- orthorhombic LaMg3PtRh2Y2 (No. 38): r2SCAN meta-GGA mean Bader basin volume (La) 22.9 Å³, mean Bader basin volume (Y) 16.9 Å³, mean Bader basin volume (Mg) 7.4 Å³, mean Bader basin volume (Rh) 35.8 Å³, mean Bader basin volume (Pt) 42.6 Å³
- hexagonal BaH2NiSb (No. 194): r2SCAN meta-GGA field gradient Vzz (H) 0.94 ×10²¹ V/m², field gradient's asymmetry (H) 0.00, quadrupole coupling size (H) 0.065 MHz, highest NQR line (H) 0.049 MHz
- orthorhombic CS2 (carbon disulphide) (No. 64): r2SCAN+rVV10 hole mass (along c) 0.83 m_e, hole mass (along a) 2.4 m_e, hole mass (along b) 5.4 m_e
- hexagonal C2SbTi4Zn (No. 187): r2SCAN meta-GGA interband ε2 (0.5 eV) 97, interband ε2 (0.75 eV) 68, interband ε2 (1 eV) 36, interband ε2 (1.25 eV) 28, interband ε2 (1.5 eV) 22, interband ε2 (2 eV) 14
- orthorhombic BaGa2Si2 (No. 63): r2SCAN meta-GGA quadrupole coupling size (Ga) 11.4 MHz, highest NQR line (Ga) 5.72 MHz, field gradient Vzz (Si) 0.86 ×10²¹ V/m², field gradient's asymmetry (Si) 0.47
- NaBeInF4 (P21/m): r2SCAN+rVV10 shifted to the HSE06 gap refractive index at 589 nm (at 38° from c) 1.64, refractive index at 589 nm (at 48° from a) 1.77, refractive index at 589 nm (along b) 1.87
- monoclinic BiLa3NSe (No. 11): r2SCAN+rVV10 states at the Fermi level per eV per atom of its element (La 5d) 0.69, states at the Fermi level per eV per atom of its element (La 4f) 0.082, states at the Fermi level per eV per atom of its element (Bi 6s) 0.004, states at the Fermi level per eV per atom of its element (Bi 6p) 0.11, states at the Fermi level per eV per atom of its element (N 2p) 0.096, states at the Fermi level per eV per atom of its element (Se 4p) 0.058
- tetragonal Ga3GeNi4Y2 (No. 115): r2SCAN meta-GGA plasma frequency 4.54 eV, rms Fermi velocity 5.00 ×10⁵ m/s, resistivity times mean free path 12.4 ×10⁻¹⁶ Ω m², lowest plasma frequency 3.67 eV, highest plasma frequency 4.92 eV, resistivity times mean free path along best axis 10.4 ×10⁻¹⁶ Ω m²
- RbPbCuF6 (Imma): r2SCAN meta-GGA net moment 0.00 μB/atom
- B2 PdY: r2SCAN meta-GGA volume 21.4 Å³/atom
- rhombohedral CdSO3 (cadmium sulfite) (No. 148): r2SCAN meta-GGA volume 14.3 Å³/atom
- tetragonal Ir2LaTa2 (No. 139): r2SCAN meta-GGA nearest neighbours (Ta–Ir) 2.58 Å, nearest neighbours (La–Ir) 3.44 Å
- SrCaMnTe3 (Cmcm): r2SCAN meta-GGA mean spins with what they induce (Mn) 4.91 μB
- tetragonal PtSn2Y (No. 129): r2SCAN meta-GGA reflectance (450 nm) 49 %, reflectance (550 nm) 53 %, reflectance (633 nm) 53 %, reflectance (650 nm) 53 %
- La3AuSnS7 (P63): r2SCAN+SOC valence spin splitting 99 meV, valence spin splitting coefficient α 0.48 eV Å, conduction spin splitting 8 meV
- orthorhombic GeLi2O4Pb (No. 31): r2SCAN shifted to the HSE06 gap+SOC refractive index at 589 nm (along a) 2.09, refractive index at 589 nm (along b) 2.07, refractive index at 589 nm (along c) 2.06
- BaBiSe3 (P212121): r2SCAN+rVV10 shifted to the HSE06 gap refractive index at long wavelengths 3.22, electronic permittivity 10.4, refractive index at 589 nm 3.76, birefringence at long wavelengths 0.530, birefringence at 589 nm 0.974, onset of direct absorption at 1 per μm 1.63 eV
- ZrTeS4 (Pmn21): r2SCAN meta-GGA r2SCAN gap without the coupling 1.34 eV
- tetragonal AuIrZr2 (No. 123): r2SCAN meta-GGA states at the Fermi level 0.84 per eV per atom
- orthorhombic NiO4Sb (No. 74): r2SCAN+U shifted to the HSE06 gap refractive index at 589 nm (along a) 2.39, refractive index at 589 nm (along b) 2.29, refractive index at 589 nm (along c) 2.12
- SrVSiO5 (C2/c): r2SCAN+U distance to the next valence band of its spin 0.05 eV
- tetragonal HfNi3Pt4 (No. 139): r2SCAN meta-GGA site moments (Hf) -0.04 μB, site moments (Pt) 0.18 μB
- tetragonal CrO7SbSr3 (No. 107), 121Sb Mössbauer spectrum: r2SCAN meta-GGA isomer shift against InSb (Sb) 8.46 mm/s, quadrupole coupling (Sb) 7.85 mm/s, field gradient Vzz (Sb) -17.9 ×10²¹ V/m², field gradient's asymmetry (Sb) 0.00
- tetragonal GeIn2La (No. 123): r2SCAN meta-GGA colour CIELAB (L*) 87, colour CIELAB (a*) 1, colour CIELAB (b*) 3, colour CIELAB (C*) 4
- tetragonal AuCu2InS4 (No. 121): r2SCAN meta-GGA width of hyperbolic range 0.00 eV, mean interband ε2 from 800 to 2500 nm 13
- rhombohedral CrI6K2Tl (No. 148): HSE06 hybrid DFT computed band gap 1.78 eV
- monoclinic RuSc2Si2 (No. 12): r2SCAN meta-GGA mean Bader basin volume (Sc) 11.5 Å³, mean Bader basin volume (Ru) 21.9 Å³, mean Bader basin volume (Si) 20.4 Å³
- monoclinic Cl2CoO6Se2Sr2 (No. 14): r2SCAN+U elastic constant (C44) 34.1 GPa, elastic constant (C55) 27.3 GPa, elastic constant (C66) 37.1 GPa, elastic constant (C15) -9.8 GPa, elastic constant (C25) 6.7 GPa, elastic constant (C35) 0.3 GPa
- Cs5TlBr6 (C2/m): r2SCAN+rVV10 field gradient Vzz (Tl) 0.43 ×10²¹ V/m², field gradient's asymmetry (Tl) 0.52
- monoclinic C3Ti2V2 (No. 12): r2SCAN meta-GGA elastic constant (C46) -12.8 GPa
- tetragonal Bi9CaLa2 (No. 123): r2SCAN+rVV10 reflectance (450 nm) 65 %, reflectance (550 nm) 69 %, reflectance (633 nm) 73 %, reflectance (650 nm) 73 %
- orthorhombic Cl8CrNa5 (No. 65): r2SCAN+U+rVV10 energy above hull 12 meV/atom, density 2.26 g/cm³